Computed values

Ba1 Nb1 O6 Sr1 Ti1 (F-43m) by MACE-MPA-0 (machine-learned potential) → shear modulus (VRH average) 88.98 GPa, Young's modulus E in the Hill approximation 225.7 GPa, elastic stiffness coefficient c11 288.4 GPa, elastic stiffness coefficient c12 99.06 GPa, elastic stiffness coefficient c44 85.37 GPa, ν_H 0.268
Ga1 In3 S2 Se4 (P1) by DFT-PBEsol → E_f -0.52 eV/atom
Li6 S2 Se1 (I4/mmm) by DFT-r2SCAN → m_h* (harmonic average over directions) 0.748 m₀
Hf1 K2 Nb1 O6 (Fm-3m) by DFT-r2SCAN (remark: without LO-TO splitting) → top zone-centre optical mode 859 cm⁻¹
CaNi4S6O2 (R-3m) by DFT-PBEsol → E_f -0.58 eV/atom
Cl1 Cs1 Cu1 I1 (Cmcm) by MACE-MPA-0 (machine-learned potential) → shear modulus (VRH average) 6.79 GPa, Young's modulus E in the Hill approximation 17.44 GPa, highest phonon frequency at q = 0 for the cell used in the calculation 213.8 cm⁻¹, ν_H 0.283, longitudinal wave velocity of the polycrystalline aggregate 2.310 km/s, shear sound speed (polycrystalline) 1.270 km/s
As3 Ga4 In1 P2 (I-4m2) by DFT (LDA) (remark: doubtful: it includes the strain energy of another functional's geometry) → E_f -0.31 eV/atom
Rh6 Sn1 W1 (P4/mmm) by optB86b-vdW (remark: doubtful: it includes the strain energy of another functional's geometry) → E_f -0.32 eV/atom
Pt1 Si1 (P4/nmm) by PET-OMAD-S (machine-learned potential) → elastic stiffness coefficient c44 88.61 GPa, ν_H 0.339, longitudinal wave velocity of the polycrystalline aggregate 4.736 km/s, shear sound speed (polycrystalline) 2.335 km/s, elastic-constant Debye temperature T_D 320.8 K
C2 Mo2 V1 (R-3m) by PET-OMat-S (machine-learned potential) → bulk modulus B_0 262 GPa
Li1 Ta2 (P2_1/m), external pressure of 10 GPa by DFT-PBEsol → density of electronic states g(E) within roughly 0.2 eV on either side of the Fermi level 0.854 states/eV per atom
As1 Au1 Ba2 (Fm-3m), keeping the Ba2AuSb lattice by DFT-r2SCAN → softest optical mode frequency at q = 0 (negative if unstable) 42.26 cm⁻¹
Hf2TaTiN2 (Amm2), on the lattice of Hf2ZrTiN2 by r2SCAN+D3(BJ) → density of electronic states g(E) within roughly 0.2 eV on either side of the Fermi level 0.403 states/eV per atom
Cu1 V2 (P2_1/m) by DFT-HSE06 → E_f 0.06 eV/atom
Hf1 N4 W4 Zr3 (I4mm) by DFT-HSE06 → density of electronic states g(E) within roughly 0.4 eV on either side of the Fermi level 0.331 states/eV per atom, shear modulus (VRH average) 161.0 GPa, Young's modulus E in the Hill approximation 406.3 GPa, elastic stiffness coefficient c11 531.6 GPa, elastic stiffness coefficient c12 158.5 GPa, elastic stiffness coefficient c13 170.2 GPa
Mn4Co4BiSb3 (P-43m) by DFT-r2SCAN (remark: doubtful) → volume per atom 17.0 Å³ per atom
In2 O1 Sc4 (I4/mmm) by MACE-MPA-0 (machine-learned potential) (remark: without LO-TO splitting) → top zone-centre optical mode 417 cm⁻¹
Pd5SnSe2 (I4/mmm), -3% biaxial strain in the (001) plane by rVV10 → softest optical mode frequency at q = 0 (negative if unstable) 58.03 cm⁻¹
Ag4 Nb1 (I4/m), -3% biaxial (001) strain at constant perpendicular cell length by DFT-PBEsol (remark: without LO-TO splitting) → top zone-centre optical mode 215 cm⁻¹
K3RbPd2H4 (Amm2) by EV93 → conduction-band effective mass 0.37 m₀
w-BN (P63mc), +0.75% shear strain between [11-20] and [1-100] by DFT-HSE06 → calculated E_g 6.49 eV [expt.: unstrained BN (phase not stated): band gap = 6.4 eV (300 K, indirect)]
Cl2 Cs2 I2 Mg1 (I4/mmm) by DFT-PBEsol → E_f -1.79 eV/atom
Ga1 In3 P2 Sb2 (C2), (100)-plane biaxial strain: +1% by DFT-PBEsol (remark: doubtful: the gap is so narrow that the bands may be crossed or inverted) → calculated lowest direct band-gap energy E_dir 0.029 eV
Ag1 F6 K2 Na1 (Fm-3m) by DFT-PBEsol → volume per atom 15.5 Å³ per atom